monoclinic ordered Zr₀.₂₅Ti₀.₇₅Si₀.₇₅Ge₀.₂₅ (Pm), -0.75% (010) biaxial strain
functional: PBE
volume: 16 Å³ per atom

monoclinic sodium magnesium aluminum oxide NaMgAlO₃ (C2/c)
functional: PBEsol
volume: 11 Å³ per atom